Relaxed structures from a DFT study of ZrCp(NMe2)3 adsorbed on bare In0.5Ga0.5As(110)

They can include metastable forms and reference structures, such as a clean host or a free molecule. Learned potentials proposed many of the starting structures, and made any amorphous part.

A slab (As40C11Ga20H23In20N3Zr), relaxed in r2SCAN+rVV10 with the first 32 atoms held:
118
Lattice="14.3476 0 0 -4.7253 13.5471 0 0 0 33" pbc="T T F"
As 2.444 0.86 5
As 12.024 4.247 5
As 7.255 7.634 5
As 2.487 11.021 5
As 9.668 0.518 5.185
As 4.9 3.905 5.185
As 0.132 7.292 5.185
As 9.711 10.679 5.185
In 9.822 3.061 5.726
In 5.054 6.448 5.726
In 0.286 9.835 5.726
In -4.482 13.222 5.726
Ga 2.691 3.124 5.833
Ga -2.077 6.511 5.833
Ga 7.503 9.898 5.833
Ga 2.734 13.285 5.833
As 5.932 0.875 7.337
In 13.05 3.345 7.277
As 1.163 4.262 7.337
In 8.282 6.731 7.277
As 10.743 7.649 7.337
In 3.514 10.118 7.277
As 5.975 11.035 7.337
In -1.255 13.505 7.277
Ga 5.899 3.35 7.38
Ga 1.131 6.737 7.38
Ga 10.71 10.124 7.38
Ga 5.942 13.51 7.38
As 13.013 0.725 7.492
As 8.245 4.112 7.492
As 3.476 7.498 7.492
As -1.292 10.885 7.492
As 9.56 0.831 9.434
As 4.762 4.217 9.427
As 9.589 11.001 9.432
As 2.258 0.715 9.502
Ga 9.52 3.317 9.469
As 11.887 4.064 9.548
Ga 4.705 6.699 9.489
In 11.918 6.684 9.47
As 7.07 7.465 9.524
As 0.037 7.571 9.451
Ga -0.04 10.051 9.464
In 7.13 10.089 9.487
As 2.318 10.841 9.529
In 2.377 13.464 9.477
Ga 9.523 13.487 9.489
In 2.281 3.344 9.552
As 8.337 4.233 11.434
As -1.219 10.999 11.406
As 13.084 0.86 11.488
As 3.519 7.615 11.478
Ga -1.279 13.454 11.508
As 5.801 0.686 11.616
In 5.897 3.302 11.63
Ga 13.087 3.338 11.623
Ga 8.27 6.694 11.555
As 10.606 7.484 11.594
Ga 3.49 10.079 11.586
As 5.838 10.867 11.636
In 1.069 6.658 11.737
In 10.676 10.102 11.675
In 5.905 13.497 11.695
As 1.103 4.027 11.791
Ga -2.189 6.449 13.13
Ga 7.429 9.798 13.118
Ga 2.653 13.192 13.135
In 9.821 3.103 13.217
In 5.082 6.51 13.209
In 0.278 9.923 13.202
In -4.477 13.21 13.21
Ga 2.558 2.972 13.578
As 2.63 0.518 13.7
As 12.142 4.111 13.791
As 7.434 7.458 13.754
As 2.637 10.85 13.782
As 4.762 4.036 13.864
As 9.425 0.642 13.97
As -0.163 7.482 13.958
As 9.479 10.758 13.959
H 5.146 1.132 14.897
H 0.53 4.815 14.907
H 2.165 5.467 14.973
H 0.108 2.503 15.256
N 2.021 3.41 15.474
C 1.474 4.778 15.462
H 4.766 6.709 15.895
C 5.2 1.341 15.955
C 0.948 2.529 15.964
H 1.315 1.51 16.1
H 7.012 2.608 16.116
H 7.009 5.725 16.3
H 1.271 5.131 16.482
C 6.188 2.11 16.604
H 3.411 0.278 16.737
H 3.362 6.004 16.72
C 4.434 6.214 16.828
C 4.274 0.899 16.932
H 0.559 2.898 16.916
Zr 3.972 3.401 16.859
N 5.196 5.018 17.104
C 6.6 5.328 17.241
H 7.171 4.446 17.518
H 4.531 6.956 17.632
C 5.879 2.143 17.983
H 6.758 6.096 18.011
C 4.702 1.389 18.187
H 1.856 1.798 18.471
N 2.751 3.713 18.514
H 6.428 2.666 18.751
H 4.217 1.224 19.136
C 1.918 2.684 19.104
H 3.529 5.588 19.082
H 0.892 3.042 19.269
C 2.842 4.827 19.44
H 1.859 5.296 19.595
H 2.307 2.371 20.086
H 3.198 4.493 20.427

A slab (As40C11Ga20H23In20N3Zr), relaxed in r2SCAN+rVV10 with the first 32 atoms held:
118
Lattice="14.3476 0 0 -4.7253 13.5471 0 0 0 33" pbc="T T F"
As 2.444 0.86 5
As 12.024 4.247 5
As 7.255 7.634 5
As 2.487 11.021 5
As 9.668 0.518 5.185
As 4.9 3.905 5.185
As 0.132 7.292 5.185
As 9.711 10.679 5.185
In 9.822 3.061 5.726
In 5.054 6.448 5.726
In 0.286 9.835 5.726
In -4.482 13.222 5.726
Ga 2.691 3.124 5.833
Ga -2.077 6.511 5.833
Ga 7.503 9.898 5.833
Ga 2.734 13.285 5.833
As 5.932 0.875 7.337
In 13.05 3.345 7.277
As 1.163 4.262 7.337
In 8.282 6.731 7.277
As 10.743 7.649 7.337
In 3.514 10.118 7.277
As 5.975 11.035 7.337
In -1.255 13.505 7.277
Ga 5.899 3.35 7.38
Ga 1.131 6.737 7.38
Ga 10.71 10.124 7.38
Ga 5.942 13.51 7.38
As 13.013 0.725 7.492
As 8.245 4.112 7.492
As 3.476 7.498 7.492
As -1.292 10.885 7.492
As 9.544 0.832 9.433
As 4.786 4.21 9.434
As 0.005 7.62 9.423
As 9.629 10.984 9.447
As 2.288 0.661 9.545
In 2.329 3.285 9.474
Ga 9.48 3.315 9.483
As 11.844 4.079 9.526
Ga 4.719 6.694 9.481
In 11.895 6.704 9.493
As 7.087 7.453 9.531
Ga -0.079 10.104 9.528
In 7.171 10.076 9.462
As 2.293 10.848 9.512
In 2.354 13.47 9.492
Ga 9.541 13.466 9.474
As 13.082 0.843 11.448
As 8.312 4.229 11.476
As 3.55 7.613 11.461
Ga 3.5 10.077 11.527
Ga 13.036 3.303 11.563
As 1.025 4.103 11.59
Ga 8.265 6.695 11.588
As 10.61 7.485 11.648
As 5.838 10.862 11.563
As -1.15 10.957 11.603
Ga -1.273 13.42 11.612
As 5.796 0.696 11.652
In 5.853 3.321 11.695
In 1.086 6.729 11.658
In 10.706 10.116 11.721
In 5.906 13.481 11.678
Ga 2.583 3.052 13.103
Ga -2.149 6.399 13.127
Ga 7.366 9.802 13.093
Ga 2.689 13.183 13.119
In 9.836 3.083 13.222
In 5.054 6.476 13.233
In -4.501 13.259 13.226
In 0.31 9.921 13.565
As 2.759 10.847 13.71
As 2.562 0.721 13.773
As 12.183 4.053 13.761
As 7.397 7.469 13.777
As -0.084 7.333 13.928
As 9.392 10.798 13.945
As 9.456 0.625 13.962
As 4.639 4.012 13.962
H -2.075 11.533 14.734
H -2.328 9.809 15.009
H -0.012 12.574 15.211
H 2.573 8.511 15.343
C -1.876 10.709 15.431
N -0.43 10.527 15.625
H 11.481 7.287 15.854
C 0.137 11.832 16.007
H 1.208 11.75 16.196
H -1.307 5.358 16.343
C 2.326 8.379 16.386
H -2.388 10.956 16.372
H 1.655 6.27 16.476
H -2.709 8.748 16.843
C -2.589 7.658 16.855
H -0.359 12.223 16.902
C 1.861 7.194 16.993
N -1.242 7.268 17.228
Zr -0.05 8.915 17.204
H 2.781 10.386 17.232
C -1.134 5.831 17.32
C 2.43 9.376 17.387
H 11.019 7.271 17.569
H -0.15 5.532 17.672
H -1.884 5.429 18.015
C 1.671 7.455 18.369
C 2.028 8.801 18.616
N -0.836 10 18.771
H 0.722 11.427 18.769
H 1.3 6.759 19.107
H -2.434 8.71 19.239
C -0.15 11.135 19.357
H -0.811 12.011 19.422
H 1.993 9.301 19.571
C -1.936 9.596 19.628
H -2.681 10.399 19.719
H 0.192 10.912 20.379
H -1.583 9.366 20.644

A slab (As40C11Ga20H23In20N3Zr), relaxed in r2SCAN+rVV10 with the first 32 atoms held:
118
Lattice="14.3476 0 0 -4.7253 13.5471 0 0 0 33" pbc="T T F"
As 2.444 0.86 5
As 12.024 4.247 5
As 7.255 7.634 5
As 2.487 11.021 5
As 9.668 0.518 5.185
As 4.9 3.905 5.185
As 0.132 7.292 5.185
As 9.711 10.679 5.185
In 9.822 3.061 5.726
In 5.054 6.448 5.726
In 0.286 9.835 5.726
In -4.482 13.222 5.726
Ga 2.691 3.124 5.833
Ga -2.077 6.511 5.833
Ga 7.503 9.898 5.833
Ga 2.734 13.285 5.833
As 5.932 0.875 7.337
In 13.05 3.345 7.277
As 1.163 4.262 7.337
In 8.282 6.731 7.277
As 10.743 7.649 7.337
In 3.514 10.118 7.277
As 5.975 11.035 7.337
In -1.255 13.505 7.277
Ga 5.899 3.35 7.38
Ga 1.131 6.737 7.38
Ga 10.71 10.124 7.38
Ga 5.942 13.51 7.38
As 13.013 0.725 7.492
As 8.245 4.112 7.492
As 3.476 7.498 7.492
As -1.292 10.885 7.492
As 9.568 0.83 9.435
As 4.758 4.217 9.423
As 9.589 11.002 9.431
As 2.263 0.715 9.509
Ga 9.519 3.317 9.471
As 11.885 4.064 9.55
Ga 4.706 6.697 9.484
In 11.914 6.684 9.473
As 7.071 7.459 9.528
As 0.033 7.574 9.451
Ga -0.042 10.056 9.466
In 7.132 10.083 9.484
As 2.317 10.844 9.526
In 2.384 13.466 9.47
Ga 9.527 13.489 9.492
In 2.276 3.343 9.554
As 8.332 4.227 11.439
As -1.225 11.01 11.406
As 13.101 0.855 11.5
As 3.506 7.621 11.462
Ga -1.271 13.466 11.523
As 5.809 0.688 11.605
In 5.891 3.303 11.626
Ga 13.078 3.334 11.628
Ga 8.266 6.687 11.564
As 10.598 7.487 11.596
Ga 3.49 10.083 11.581
As 5.844 10.856 11.635
In 1.058 6.655 11.739
In 10.672 10.107 11.675
In 5.924 13.484 11.69
As 1.093 4.024 11.791
Ga -2.201 6.446 13.132
Ga 7.433 9.798 13.129
Ga 2.66 13.186 13.116
In 9.807 3.091 13.226
In 5.085 6.54 13.181
In 0.27 9.925 13.195
In -4.452 13.22 13.236
Ga 2.547 2.993 13.595
As 2.658 0.535 13.727
As 4.736 4.073 13.836
As 12.127 4.107 13.795
As 7.431 7.455 13.771
As 2.631 10.848 13.777
As 9.439 0.62 13.953
As -0.176 7.489 13.954
As 9.486 10.761 13.965
H 5.843 1.49 14.78
H 0.46 4.745 14.762
H 2.046 5.509 14.91
H 0.15 2.443 15.225
H 7.502 3.167 15.408
C 1.366 4.795 15.376
N 1.999 3.469 15.487
H 4.432 1.238 15.808
C 5.522 1.423 15.833
C 0.958 2.537 15.964
H 3.692 6.644 16.007
H 1.384 1.555 16.163
H 5.967 0.523 16.283
H 1.065 5.186 16.354
H 6.236 5.863 16.392
C 7.246 2.94 16.46
N 5.848 2.621 16.572
H 7.877 2.096 16.767
Zr 4.043 3.533 16.837
H 0.498 2.91 16.884
C 4.072 6.092 16.854
H 7.506 3.807 17.064
C 5.41 5.701 17.07
C 3.303 5.666 17.966
H 2.246 5.836 18.107
H 4.783 0.768 18.189
N 3.231 2.193 18.187
C 5.466 5.025 18.31
H 3.187 0.127 18.622
C 3.856 0.994 18.712
H 1.623 3.469 18.674
H 6.341 4.577 18.755
H 1.3 1.752 18.927
C 4.169 5.012 18.869
C 2.076 2.528 18.993
H 4.094 1.108 19.781
H 3.888 4.566 19.81
H 2.344 2.628 20.056

A slab (As40C11Ga20H23In20N3Zr), relaxed in r2SCAN+rVV10 with the first 32 atoms held:
118
Lattice="14.3476 0 0 -4.7253 13.5471 0 0 0 33" pbc="T T F"
As 2.444 0.86 5
As 12.024 4.247 5
As 7.255 7.634 5
As 2.487 11.021 5
As 9.668 0.518 5.185
As 4.9 3.905 5.185
As 0.132 7.292 5.185
As 9.711 10.679 5.185
In 9.822 3.061 5.726
In 5.054 6.448 5.726
In 0.286 9.835 5.726
In -4.482 13.222 5.726
Ga 2.691 3.124 5.833
Ga -2.077 6.511 5.833
Ga 7.503 9.898 5.833
Ga 2.734 13.285 5.833
As 5.932 0.875 7.337
In 13.05 3.345 7.277
As 1.163 4.262 7.337
In 8.282 6.731 7.277
As 10.743 7.649 7.337
In 3.514 10.118 7.277
As 5.975 11.035 7.337
In -1.255 13.505 7.277
Ga 5.899 3.35 7.38
Ga 1.131 6.737 7.38
Ga 10.71 10.124 7.38
Ga 5.942 13.51 7.38
As 13.013 0.725 7.492
As 8.245 4.112 7.492
As 3.476 7.498 7.492
As -1.292 10.885 7.492
As 9.546 0.831 9.434
As 4.787 4.208 9.435
As 0.003 7.62 9.416
As 9.625 10.985 9.447
As 2.288 0.659 9.546
In 2.331 3.281 9.472
Ga 9.482 3.314 9.484
As 11.848 4.075 9.531
Ga 4.722 6.692 9.476
In 11.895 6.7 9.49
As 7.087 7.454 9.529
Ga -0.079 10.105 9.531
In 7.167 10.078 9.465
As 2.292 10.848 9.511
In 2.355 13.471 9.493
Ga 9.54 13.467 9.476
As 13.086 0.841 11.455
As 8.316 4.227 11.479
As 3.559 7.614 11.453
Ga 3.494 10.078 11.529
Ga 13.044 3.301 11.57
As 1.035 4.095 11.595
In 1.103 6.721 11.634
Ga 8.259 6.693 11.586
As 10.601 7.488 11.638
As 5.834 10.863 11.568
As -1.154 10.96 11.608
Ga -1.271 13.422 11.614
As 5.797 0.695 11.653
In 5.857 3.32 11.695
In 10.705 10.119 11.72
In 5.906 13.483 11.681
Ga 2.592 3.044 13.112
Ga -2.158 6.386 13.095
Ga 7.367 9.805 13.094
Ga 2.685 13.177 13.123
In 9.837 3.08 13.231
In 5.053 6.477 13.23
In -4.492 13.258 13.233
In 0.288 9.913 13.576
As 2.744 10.839 13.71
As 2.574 0.713 13.784
As 12.184 4.057 13.768
As 7.396 7.471 13.776
As -0.091 7.325 13.879
As 9.396 10.796 13.947
As 9.454 0.62 13.965
As 4.647 4.013 13.963
H -2.016 11.513 14.8
H 2.686 7.92 15.1
H -2.372 9.807 15.107
H 0.088 12.449 15.326
C -1.86 10.684 15.504
H 1.971 5.639 15.698
N -0.425 10.414 15.695
H 11.501 7.702 15.863
C 0.217 11.678 16.099
C 2.545 8.201 16.157
H 2.246 9.266 16.156
H 1.284 11.536 16.271
H -1.172 5.684 16.43
H -2.354 10.976 16.441
C 1.912 5.974 16.745
H 3.522 8.171 16.661
N 1.561 7.368 16.812
C -2.313 7.557 16.791
H -0.231 12.071 17.018
C -1.448 6.486 17.1
Zr -0.003 8.621 17.114
H 2.892 5.788 17.205
H 1.17 5.361 17.254
C -2.384 8.405 17.924
H -2.98 9.303 18.004
C -0.98 6.674 18.42
N 0.802 9.784 18.606
H 2.67 8.845 18.796
H -1 10.857 18.826
H -0.282 6.039 18.946
C -1.566 7.853 18.935
C 2.063 9.599 19.294
H 2.635 10.537 19.328
C -0.028 10.735 19.314
H 0.444 11.727 19.351
H -1.403 8.265 19.918
H 1.908 9.277 20.335
H -0.212 10.422 20.353

A slab (As40C11Ga20H23In20N3Zr), relaxed in r2SCAN+rVV10 with the first 32 atoms held:
118
Lattice="14.3476 0 0 -4.7253 13.5471 0 0 0 33" pbc="T T F"
As 2.444 0.86 5
As 12.024 4.247 5
As 7.255 7.634 5
As 2.487 11.021 5
As 9.668 0.518 5.185
As 4.9 3.905 5.185
As 0.132 7.292 5.185
As 9.711 10.679 5.185
In 9.822 3.061 5.726
In 5.054 6.448 5.726
In 0.286 9.835 5.726
In -4.482 13.222 5.726
Ga 2.691 3.124 5.833
Ga -2.077 6.511 5.833
Ga 7.503 9.898 5.833
Ga 2.734 13.285 5.833
As 5.932 0.875 7.337
In 13.05 3.345 7.277
As 1.163 4.262 7.337
In 8.282 6.731 7.277
As 10.743 7.649 7.337
In 3.514 10.118 7.277
As 5.975 11.035 7.337
In -1.255 13.505 7.277
Ga 5.899 3.35 7.38
Ga 1.131 6.737 7.38
Ga 10.71 10.124 7.38
Ga 5.942 13.51 7.38
As 13.013 0.725 7.492
As 8.245 4.112 7.492
As 3.476 7.498 7.492
As -1.292 10.885 7.492
As 9.561 0.832 9.434
As 4.761 4.218 9.427
As 9.589 11.001 9.432
As 2.259 0.715 9.505
Ga 9.518 3.318 9.471
As 11.886 4.064 9.549
Ga 4.705 6.699 9.489
In 11.918 6.684 9.47
As 7.069 7.465 9.524
As 0.037 7.572 9.451
Ga -0.04 10.052 9.464
In 7.13 10.089 9.487
As 2.318 10.842 9.528
In 2.377 13.466 9.477
Ga 9.523 13.487 9.49
In 2.28 3.344 9.552
As 8.332 4.234 11.434
As -1.219 11.001 11.406
As 13.088 0.86 11.491
As 3.518 7.616 11.477
Ga -1.275 13.455 11.512
As 5.802 0.69 11.616
In 5.89 3.308 11.635
Ga 13.087 3.337 11.623
Ga 8.268 6.695 11.555
As 10.604 7.485 11.593
Ga 3.49 10.079 11.586
As 5.838 10.869 11.635
In 1.069 6.658 11.737
In 10.676 10.103 11.675
In 5.907 13.498 11.696
As 1.103 4.026 11.792
Ga -2.191 6.449 13.128
Ga 7.429 9.8 13.117
Ga 2.654 13.191 13.131
In 9.815 3.104 13.216
In 5.077 6.513 13.212
In 0.277 9.924 13.201
In -4.472 13.212 13.214
Ga 2.556 2.974 13.584
As 2.637 0.519 13.706
As 12.137 4.111 13.789
As 7.431 7.461 13.753
As 2.636 10.85 13.781
As 4.759 4.042 13.875
As 9.425 0.642 13.969
As -0.165 7.484 13.956
As 9.48 10.759 13.96
H 0.478 4.781 14.88
H 2.1 5.469 14.939
H 5.128 1.178 14.965
H 0.099 2.476 15.245
C 1.42 4.774 15.438
N 1.994 3.417 15.474
H 4.634 6.767 15.867
C 5.181 1.409 16.018
C 0.932 2.52 15.961
H 1.315 1.509 16.107
H 6.97 2.709 16.153
H 6.901 5.84 16.297
H 1.205 5.14 16.451
C 6.156 2.207 16.651
H 3.248 6.047 16.706
H 3.408 0.334 16.821
C 4.313 6.283 16.81
H 0.527 2.89 16.906
Zr 3.918 3.463 16.886
C 4.263 0.971 17.004
N 5.101 5.11 17.111
C 6.498 5.454 17.245
H 7.088 4.591 17.542
H 4.392 7.043 17.599
C 5.848 2.261 18.029
H 6.636 6.241 17.999
C 4.683 1.491 18.25
H 1.832 1.829 18.491
N 2.675 3.768 18.524
H 6.389 2.808 18.787
C 1.864 2.722 19.116
H 3.4 5.669 19.078
H 4.2 1.339 19.201
H 0.827 3.055 19.268
C 2.739 4.888 19.444
H 1.743 5.327 19.604
H 2.252 2.428 20.104
H 3.112 4.571 20.43
